{"compound": "antiparallel bilayer of CdI2-type ZnBr2 on GaSe in AbbA CbA stacking", "system": "sites lettered from the bottom, anions in capitals, strained to a common lattice", "method": "optB86b-vdW", "remark": "not checked against measurements; sensitive to the choice of valence shells", "total energy relative to the AbbA BaC-stacked bilayer [meV per unit cell]": -1.58, "vdW gap d_vdW (atomic plane to atomic plane) [Å]": 3.240}
{"compound": "a bilayer of HfSSe (Se-Hf-S from the bottom) on GaSe midway between AbbA BaC and AbbA CbA stacking", "system": "sites lettered from the bottom, anions in capitals, strained to a common lattice", "method": "DFT-LDA", "remark": "not checked against measurements", "total energy relative to the AbbA BaC-stacked bilayer [meV per unit cell]": 5.60, "vdW gap d_vdW (atomic plane to atomic plane) [Å]": 3.142, "change in electrostatic potential from the bottom vacuum to the top vacuum [mV]": -18.8}
{"compound": "SnSSe-on-GaSe heterobilayer in the AbbA CbA stacking, SnSSe planes Se-Sn-S bottom to top", "system": "sites lettered from the bottom, anions in capitals, strained to a common lattice", "method": "DFT-LDA", "remark": "not checked against measurements", "total energy relative to the AbbA BaC-stacked bilayer [meV per unit cell]": -3.05, "vdW gap d_vdW (atomic plane to atomic plane) [Å]": 2.968, "change in electrostatic potential from the bottom vacuum to the top vacuum [mV]": -362.4, "interlayer shear mode (SM) frequency for rigid layers [1/cm]": 17.1, "ω_LBM (rigid layers) [1/cm]": 27.6}